Computed values

| compound | system | functional | remark | O-Si bond distance [angstrom] | r(O_surf–Si_ads) [angstrom] |
|---|---|---|---|---|---|
| amorphous SiO2 with 4.1 OH groups/nm² | surface O atom (bonded to Si, and to Si of the adsorbate; 0.4 Å below the adsorbate-free surface's top heavy atom) beside the adsorbed product of the step O-Si(SiCl3)Cl2* + H2O → O-Si(SiCl3)Cl(OH)* + HCl (earlier: Si2Cl6 binds at O-H and loses Cl as HCl; SiCl3 = trichlorosilyl), areal coverage of 0.69 per square nanometer | r²SCAN+rVV10 | one small patch, and a learned potential made the glass; the surface is metastable, as it has a lower form; the product may have lower forms | 1.61 | 1.63 |